{"formula": "zinc telluride (ZnTe)", "case": "Fe substitutional on Zn, neutral charge state, spin magnetic moment 4 μB", "xc": "r2SCAN", "displacement of Fe from the lattice site [Å]": 0.00}